Computed values

crystal	case	theory	shortest Hf-O bond distance [Å]	longest Hf–O bond length [Å]	length of the Hf-N bond to the adsorbed species [Å]
hydroxylated monoclinic HfO2(-111), with 2.3 terminal OH and 2.3 bridging OH per nm²	surface Hf atom (bonded to 6 O, and to N of the adsorbate; 1.7 Å below the adsorbate-free surface's top heavy atom; one of 2 alike) beside intact adsorbed Hf(NEtMe)4, coverage 0.76 per nm²	r2SCAN+rVV10	2.08	2.28	2.38